First-principles data

At the r2SCAN level, a neutral Si vacancy (site 7 of 11) in Ge5Si11 (P3m1) (64-atom cell, Si-rich) (remark: doubtful: the cell, or its vacuum, may be too small for this result) shows a defect formation energy of 2.90 eV.
At the HSE06 level, neutral antisite palladium on the gallium sublattice in Pd4Cu3Ga (No. 139) (32-site supercell) shows an electronic DOS in a window of about ±0.4 eV centered on the Fermi energy of 0.198 states/eV per atom.
According to r2SCAN, a tungsten-on-niobium substitution in MgNb2Ir2 (No. 127) (1 of 12 replaced) has a ΔE_sub of 1.02 eV.
According to PBEsol, the (100) surface of MgInAl (P4/nmm) (7.7 Å film) has a γ_surf of 0.74 J m-2.
According to r²SCAN+SOC, neutral antisite copper on the silver sublattice in W2Ag2CuAl3 (No. 99) (32-site supercell) has an electronic DOS in a window of about ±0.4 eV centered on the Fermi energy of 0.544 states/eV per atom.
At the r2SCAN level, Y3Sc3In2N8 (No. 10) shows an atomic volume of 13.0 A^3/atom.
At the PBEsol level, Y5Au4Al (No. 123) shows an electronic DOS in a window of about ±0.2 eV centered on the Fermi energy of 0.590 states/eV per atom, a VRH shear modulus G of 35.40 GPa, an E_Hill of 93.76 GPa, a stiffness matrix element C11 of 128.3 GPa, a stiffness matrix element C12 of 71.92 GPa and a stiffness matrix element C13 of 69.77 GPa.
At the PBEsol level, a neutral zirconium vacancy in Zr4TaN4 (No. 87) (36-atom supercell, elemental reference states) shows a defect formation energy of 4.14 eV.